Q: What does a fit to the RPA's screening (on r2SCAN's bands) give for BeS2Zn (No. 122)?
A: The range-separation parameter μ is 1.32 Å⁻¹.

Q: What does r²SCAN give for HfO2: polar orthorhombic HfO2 with 1 N, 1 Zr and 3 H added, and 1 Hf and 1 O removed, in charge state +2, structure 4a4cb0?
A: The E − E_start is -0.16 eV.

Task: estimate the r²SCAN result for ThCuAsO (P4/nmm).
Answer: elongation of the equilibrium crystal shape 1, flatness of the crystal's equilibrium form 1.15, relative area of the most exposed facet family in the Wulff construction 72 %, area-weighted mean surface energy from the Wulff construction 1.10 J/m², energy of formation for a particle 5 nanometres in size -1.959 eV atom⁻¹ and sphericity (Wulff construction) 0.90

Task: estimate the r²SCAN result for LaLuSe3 (No. 63).
Answer: V/N 26.8 Å3/atom

Task: estimate the r²SCAN result for Ta4NbC4H (I4/m).
Answer: formation energy per atom -0.65 eV atom⁻¹

Task: estimate the r2SCAN+D4 result for BiLaO3 (No. 129).
Answer: volumetric mass density 7.73 g/cm^3 and energy above the convex hull of competing phases 54 meV per atom

Task: estimate the PBE result for the (01-12) surface of Pt2AuCd (R-3m) (remark: perhaps lowered by a distortion).
Answer: surface energy σ 0.83 J/m²

Q: What does r²SCAN give for AuBa2Pd3Y2 (No. 25)?
A: The volumetric mass density is 7.32 g/cm^3, the energy above the convex hull of competing phases is 71 meV per atom, the cohesion energy is 4.24 eV atom⁻¹ and the DOS at E_F is 0.55 per eV per atom.